Calculations on a surface Ti atom (bonded to F and 5 O; 1.8 Å below the surface's top heavy atom; one of 6 alike) of surface-fluorinated rutile TiO₂(110) (5.2 F_t and 5.2 F_br per nm²) with r²SCAN on r²SCAN+rVV10 geometries (remark: one of several forms of this termination; the surface is metastable, as it has a lower form) yield a ground-state Bader charge of Ti of 2.36 e and a final-state Bader charge of Ti, including the core-hole charge of 2.17 e.
With r2SCAN, we obtain for a Ti atom (bonded to 5 N at 1.93 to 2.12 Å; 2.4 Å from the defect's centre; 0.3 Å into the electrode from the electrode's outer plane) at an O vacancy (2.1 Å into the amorphous HfO2 from the electrode's outer plane) in a stack of amorphous HfO₂ layer between (001)-oriented TiN electrodes with an additional 5.2 oxygen atoms per square nanometre (remark: one small model of the interface; the stack has a lower, rebuilt form) a ground-state Bader charge of Ti of 1.89 e.